Simulation summary

crystal; space group; case; method; remark; result
vanadium(III) nitride; P6₃/mmc; P = 9 GPa; r2SCAN; -; D(EF) 0.448 states/eV per atom
CuLuNBr; P3m1; using the LuCuNI cell parameters; GW (G0W0 from PBE); doubtful; computed band gap 2.24 eV
Li2ZnNbO4; P-6m2; -; PET-OMat-S (machine-learned potential); -; "G_VRH 46.21 GPa; modulus of elasticity (Hill average) 122.1 GPa; elastic modulus C11 183.8 GPa; elastic modulus C12 128.0 GPa; elastic modulus C13 59.79 GPa; elastic modulus C33 176.1 GPa"
GeSi5; P3m1; -; GW (G0W0 from PBE); -; computed band gap 1.06 eV
Pt₂Co₃Mn₃; P-4m2; +1% [001] uniaxial strain; PBE; -; avg. transverse strain εT -0.317 %
Ge₃SiC; R3m; -; PBEsol; -; formation energy 0.46 eV per atom
ordered PbZr₀.₅Ti₀.₅O₃; R3m; -1% biaxial strain parallel to (0001); r2SCAN; -; computed smallest direct gap 3.198 eV
ZrMoN2; P-3m1; -; MACE-MPA-0 (machine-learned potential); -; volume 11.4 Å³/atom